* bulk solid Ga2(NiPr2)2H4, molecular crystal, space group C2/c, 2 formula units per primitive cell, hypothetical packing copied from the Al analogue: r2SCAN+rVV10//rev-vdW-DF2 (remark: the same calculation in rev-vdW-DF2 missed its lab check on differences between like compounds; melting and decomposition are ignored; a very soft mode may overstate the entropy and pressure) log10 of the vapor pressure in Pa (25 °C) -4.0, log10 of the vapor pressure in Pa (100 °C) 0.0, log10 of the vapor pressure in Pa (150 °C) 1.9, log10 of the vapor pressure in Pa (200 °C) 3.4, sublimation temperature at a vapor pressure of 1 Torr 429 K